compound; method; specific resistance [fΩ m²]
Σ5(310) grain boundary in Mo with S for its roomy atom and its tight atom taken out, in a 2-fold cell; r²SCAN (our DFT code, on a learned potential's structure); 1.037
a (10-12) grain boundary in Ru with C in hole 3 and S for its tight atom; LDA (SIESTA, unrelaxed, basis: double-ζ polarised, transmission mesh ang: 100); 0.7101
model 2 of the (101̄4) boundary between Ru grains with the most tightly packed atom removed from a supercell 2 times the base cell; LDA (CP2K, on a learned potential's structure); 0.6366
a Σ3(112) grain boundary in Cu with Si in hole 1 and B in hole 2; r²SCAN (CP2K, on a learned potential's structure); 0.7348
O-decorated Σ3(112) boundary in Mo (interstitial position 2, 3× supercell); r²SCAN (CP2K, on a learned potential's structure); 0.8222
a Σ5(210) grain boundary in Rh with B in hole 1 and P for its roomy atom; r²SCAN (CP2K, on a learned potential's structure); 0.7409
a Σ11(113) grain boundary in Rh with H in hole 1 and H in hole 2; LDA (SIESTA, on a learned potential's structure, single-ζ); 0.3259
Σ9(221) grain boundary in Mo, second form, with its roomy atom taken out, in a 3-fold cell; LDA (SIESTA, on a learned potential's structure, single-ζ); 0.869
Σ3(112) W grain boundary co-doped with P at interstitial position 1 and S on the large-volume W site (2-fold cell); LDA (CP2K, on a learned potential's structure); 1.198
(101̄4) grain boundary in Ru with C substituted at the small-volume site; r²SCAN (our DFT code, on a learned potential's structure); 0.7564
Ru grain boundary on (112̄3) with interstitial hole 1 occupied by B; r²SCAN (CP2K, on a learned potential's structure); 0.6821
(101̄1) grain boundary in Ru with O substituted at the large-volume site (2× supercell); r²SCAN (CP2K, on a learned potential's structure); 0.6251